With r²SCAN, we obtain for Hf6MoPd (I4/mmm) a Vzz(Mo) of -5.34 ×10²¹ V/m², a (Vxx − Vyy)/Vzz at the Mo site of 0.00, a magnitude of the Mo quadrupole coupling constant of 2.84 MHz, a highest nuclear quadrupole resonance frequency of molybdenum of 0.853 MHz, a Vzz(Pd) of 4.21 ×10²¹ V/m² and a (Vxx − Vyy)/Vzz at the Pd site of 0.00.

Calculations on MgGaRhO4 (P4122) with r²SCAN yield a Vzz(Mg) of 0.42 ×10²¹ V/m², a (Vxx − Vyy)/Vzz at the Mg site of 0.37, a magnitude of the Mg quadrupole coupling constant of 2.04 MHz, a highest nuclear quadrupole resonance frequency of magnesium of 0.598 MHz, a Vzz(Ga) of -2.53 ×10²¹ V/m² and a (Vxx − Vyy)/Vzz at the Ga site of 0.84.

With r²SCAN, we obtain for the Sr-Mg-Ni compound Sr2MgNi16 (#160) a Vzz(Mg) of 1.21 ×10²¹ V/m², a (Vxx − Vyy)/Vzz at the Mg site of 0.00, a magnitude of the Mg quadrupole coupling constant of 5.82 MHz and a highest nuclear quadrupole resonance frequency of magnesium of 1.75 MHz.

Calculations on the Ru-Rh-Al compound Ru4RhAl5 (#123) with r²SCAN yield a Vzz(Rh) of -2.28 ×10²¹ V/m² and a (Vxx − Vyy)/Vzz at the Rh site of 0.00.

Calculations on YInTe2 (yttrium indium telluride) (#166) with r2SCAN+rVV10 yield a Vzz(Y) of -0.64 ×10²¹ V/m², a (Vxx − Vyy)/Vzz at the Y site of 0.00, a Vzz(In) of -0.95 ×10²¹ V/m², a (Vxx − Vyy)/Vzz at the In site of 0.00, a magnitude of the In quadrupole coupling constant of 17.8 MHz and a highest nuclear quadrupole resonance frequency of indium of 2.96 MHz.

With r2SCAN+rVV10, we obtain for La3AsS2 (Immm) a Vzz(As) of -0.90 ×10²¹ V/m², a (Vxx − Vyy)/Vzz at the As site of 0.31, a magnitude of the As quadrupole coupling constant of 6.76 MHz, a highest nuclear quadrupole resonance frequency of arsenic of 3.43 MHz, a Vzz(S) of -0.25 ×10²¹ V/m² and a (Vxx − Vyy)/Vzz at the S site of 0.19.

Calculations on CsSmS2 (cesium samarium sulfide) (#194) with r2SCAN+rVV10 yield a Vzz(Cs) of -16.7 ×10²¹ V/m², a (Vxx − Vyy)/Vzz at the Cs site of 0.00, a magnitude of the Cs quadrupole coupling constant of 1.38 MHz, a highest nuclear quadrupole resonance frequency of cesium of 0.296 MHz, a Vzz(S) of -0.042 ×10²¹ V/m² and a (Vxx − Vyy)/Vzz at the S site of 0.00.

Calculations on LaSc(AsO4)2 (#164) with r²SCAN yield a Vzz(La) of -24.1 ×10²¹ V/m², a (Vxx − Vyy)/Vzz at the La site of 0.00, a magnitude of the La quadrupole coupling constant of 120 MHz, a highest nuclear quadrupole resonance frequency of lanthanum of 25.7 MHz, a Vzz(Sc) of -2.87 ×10²¹ V/m² and a (Vxx − Vyy)/Vzz at the Sc site of 0.00.

Calculations on SrZn2WN4 (strontium zinc tungsten nitride) (#121) with r²SCAN yield a Vzz(Sr) of 5.62 ×10²¹ V/m², a (Vxx − Vyy)/Vzz at the Sr site of 0.00, a magnitude of the Sr quadrupole coupling constant of 41.5 MHz, a highest nuclear quadrupole resonance frequency of strontium of 6.91 MHz, a Vzz(Zn) of 8.58 ×10²¹ V/m² and a (Vxx − Vyy)/Vzz at the Zn site of 0.00.

With r2SCAN+rVV10, we obtain for Y3SbSe2 (#71) a Vzz(Sb) of 1.43 ×10²¹ V/m², a (Vxx − Vyy)/Vzz at the Sb site of 0.02, a magnitude of the Sb quadrupole coupling constant of 18.8 MHz, a highest nuclear quadrupole resonance frequency of antimony of 5.63 MHz, a Vzz(Se) of -1.27 ×10²¹ V/m² and a (Vxx − Vyy)/Vzz at the Se site of 0.46.

With r²SCAN, we obtain for CaPd6Sn4 (P-6m2) a Vzz(Ca) of -1.00 ×10²¹ V/m², a (Vxx − Vyy)/Vzz at the Ca site of 0.00, a magnitude of the Ca quadrupole coupling constant of 0.991 MHz and a highest nuclear quadrupole resonance frequency of calcium of 0.212 MHz.

Calculations on NiGe (nickel germanide) (#194) with r²SCAN yield a Vzz(Ni) of -2.58 ×10²¹ V/m², a (Vxx − Vyy)/Vzz at the Ni site of 0.00, a magnitude of the Ni quadrupole coupling constant of 10.1 MHz, a highest nuclear quadrupole resonance frequency of nickel of 5.06 MHz, a Vzz(Ge) of 5.13 ×10²¹ V/m² and a (Vxx − Vyy)/Vzz at the Ge site of 0.00.

Calculations on NbPS6 (#142) with r2SCAN+rVV10 yield a Vzz(Nb) of -5.41 ×10²¹ V/m², a (Vxx − Vyy)/Vzz at the Nb site of 0.80, a magnitude of the Nb quadrupole coupling constant of 41.9 MHz, a highest nuclear quadrupole resonance frequency of niobium of 6.60 MHz, a Vzz(P) of 0.72 ×10²¹ V/m² and a (Vxx − Vyy)/Vzz at the P site of 0.84.

With r²SCAN, we obtain for the Zr-Fe compound Zr2Fe (#62) a Vzz(Fe) of 0.84 ×10²¹ V/m² and a (Vxx − Vyy)/Vzz at the Fe site of 0.13.

With r2SCAN+rVV10, we obtain for Cs3ScSb2 (cesium scandium antimonide) (#72) a Vzz(Sc) of -2.01 ×10²¹ V/m², a (Vxx − Vyy)/Vzz at the Sc site of 0.46, a magnitude of the Sc quadrupole coupling constant of 10.7 MHz, a highest nuclear quadrupole resonance frequency of scandium of 2.24 MHz, a Vzz(Sb) of 5.91 ×10²¹ V/m² and a (Vxx − Vyy)/Vzz at the Sb site of 0.40.

Calculations on the Ba-Mg-Zn compound Ba12MgZn5 (#71) with r²SCAN yield a Vzz(Mg) of 0.91 ×10²¹ V/m², a (Vxx − Vyy)/Vzz at the Mg site of 0.32, a magnitude of the Mg quadrupole coupling constant of 4.36 MHz and a highest nuclear quadrupole resonance frequency of magnesium of 1.28 MHz.

With r2SCAN+rVV10, we obtain for C10H10N2O2 (#14) a Vzz(O) of 14.8 ×10²¹ V/m², a (Vxx − Vyy)/Vzz at the O site of 0.66, a magnitude of the O quadrupole coupling constant of 9.17 MHz, a highest nuclear quadrupole resonance frequency of oxygen of 2.57 MHz, a Vzz(N) of -9.23 ×10²¹ V/m² and a (Vxx − Vyy)/Vzz at the N site of 0.44.

With r2SCAN+rVV10, we obtain for H6Si2O (#19) a Vzz(O) of 8.99 ×10²¹ V/m², a (Vxx − Vyy)/Vzz at the O site of 0.34, a magnitude of the O quadrupole coupling constant of 5.56 MHz and a highest nuclear quadrupole resonance frequency of oxygen of 1.63 MHz.

With r2SCAN+rVV10, we obtain for Ruddlesden–Popper Cs2SnI2Cl2 a Vzz(I) of 18.4 ×10²¹ V/m², a (Vxx − Vyy)/Vzz at the I site of 0.00, a magnitude of the I quadrupole coupling constant of 306 MHz, a highest nuclear quadrupole resonance frequency of iodine of 91.8 MHz, a Vzz(Cl) of 10.0 ×10²¹ V/m² and a (Vxx − Vyy)/Vzz at the Cl site of 0.18.

With r²SCAN, we obtain for ScSi (scandium silicide) (#62) a Vzz(Sc) of 0.52 ×10²¹ V/m², a (Vxx − Vyy)/Vzz at the Sc site of 0.86, a magnitude of the Sc quadrupole coupling constant of 2.79 MHz, a highest nuclear quadrupole resonance frequency of scandium of 0.550 MHz, a Vzz(Si) of -2.11 ×10²¹ V/m² and a (Vxx − Vyy)/Vzz at the Si site of 0.54.

With r²SCAN, we obtain for ScCo2SiC (#63) a Vzz(Sc) of 1.22 ×10²¹ V/m², a (Vxx − Vyy)/Vzz at the Sc site of 0.73, a magnitude of the Sc quadrupole coupling constant of 6.47 MHz, a highest nuclear quadrupole resonance frequency of scandium of 1.31 MHz, a Vzz(Co) of 4.39 ×10²¹ V/m² and a (Vxx − Vyy)/Vzz at the Co site of 0.27.

With r²SCAN, we obtain for RhIrB (Fdd2) a Vzz(Rh) of 5.44 ×10²¹ V/m², a (Vxx − Vyy)/Vzz at the Rh site of 0.71, a Vzz(B) of -0.63 ×10²¹ V/m², a (Vxx − Vyy)/Vzz at the B site of 0.75, a magnitude of the B quadrupole coupling constant of 0.620 MHz and a highest nuclear quadrupole resonance frequency of boron of 0.338 MHz.

Calculations on the Mg-In compound Mg4In3 (#176) with r²SCAN yield a Vzz(In) of -2.97 ×10²¹ V/m², a (Vxx − Vyy)/Vzz at the In site of 0.68, a magnitude of the In quadrupole coupling constant of 55.5 MHz and a highest nuclear quadrupole resonance frequency of indium of 8.88 MHz.

With r²SCAN, we obtain for the Sc-Ag-Au compound Sc4AgAu5 (#123) a Vzz(Ag) of 2.65 ×10²¹ V/m² and a (Vxx − Vyy)/Vzz at the Ag site of 0.00.

With r²SCAN, we obtain for the Mn-Pd-In compound MnPd4In (#12) a Vzz(Mn) of -1.81 ×10²¹ V/m², a (Vxx − Vyy)/Vzz at the Mn site of 0.99, a magnitude of the Mn quadrupole coupling constant of 14.5 MHz, a highest nuclear quadrupole resonance frequency of manganese of 3.83 MHz, a Vzz(In) of 2.12 ×10²¹ V/m² and a (Vxx − Vyy)/Vzz at the In site of 0.83.

With r2SCAN+rVV10, we obtain for C10H8ClMnN3O2 (#2) a Vzz(Mn) of -4.71 ×10²¹ V/m², a (Vxx − Vyy)/Vzz at the Mn site of 0.25, a magnitude of the Mn quadrupole coupling constant of 37.6 MHz, a highest nuclear quadrupole resonance frequency of manganese of 11.1 MHz, a Vzz(Cl) of 6.05 ×10²¹ V/m² and a (Vxx − Vyy)/Vzz at the Cl site of 0.08.

Calculations on the Ba-Pd-Au compound Ba2PdAu (#123) with r²SCAN yield a Vzz(Ba) of 1.27 ×10²¹ V/m², a (Vxx − Vyy)/Vzz at the Ba site of 0.09, a magnitude of the Ba quadrupole coupling constant of 7.25 MHz, a highest nuclear quadrupole resonance frequency of barium of 3.63 MHz, a Vzz(Pd) of -0.55 ×10²¹ V/m² and a (Vxx − Vyy)/Vzz at the Pd site of 0.00.

Calculations on LaMnCoGe2 (I-4m2) with r²SCAN yield a Vzz(Ge) of 9.95 ×10²¹ V/m², a (Vxx − Vyy)/Vzz at the Ge site of 0.65, a magnitude of the Ge quadrupole coupling constant of 47.2 MHz and a highest nuclear quadrupole resonance frequency of germanium of 7.58 MHz.

Calculations on Hf3MnPt12 (P4/mmm) with r²SCAN yield a Vzz(Mn) of 0.47 ×10²¹ V/m², a (Vxx − Vyy)/Vzz at the Mn site of 0.00, a magnitude of the Mn quadrupole coupling constant of 3.76 MHz and a highest nuclear quadrupole resonance frequency of manganese of 1.13 MHz.

With r2SCAN+rVV10, we obtain for CsLiPbBr4 (P21/m) a Vzz(Cs) of -5.19 ×10²¹ V/m², a (Vxx − Vyy)/Vzz at the Cs site of 0.54, a magnitude of the Cs quadrupole coupling constant of 0.431 MHz, a highest nuclear quadrupole resonance frequency of cesium of 0.089 MHz, a Vzz(Li) of -0.027 ×10²¹ V/m² and a (Vxx − Vyy)/Vzz at the Li site of 0.22.

Calculations on Cs3Ta2AsS11 (#14) with r2SCAN+rVV10 yield a Vzz(As) of -18.9 ×10²¹ V/m², a (Vxx − Vyy)/Vzz at the As site of 0.48, a magnitude of the As quadrupole coupling constant of 142 MHz and a highest nuclear quadrupole resonance frequency of arsenic of 73.9 MHz.

With r²SCAN, we obtain for Na2CuAlAs2 (sodium copper aluminum arsenide) (#72) a Vzz(Na) of 0.44 ×10²¹ V/m², a (Vxx − Vyy)/Vzz at the Na site of 0.71, a magnitude of the Na quadrupole coupling constant of 1.11 MHz, a highest nuclear quadrupole resonance frequency of sodium of 0.602 MHz, a Vzz(Cu) of -0.49 ×10²¹ V/m² and a (Vxx − Vyy)/Vzz at the Cu site of 0.30.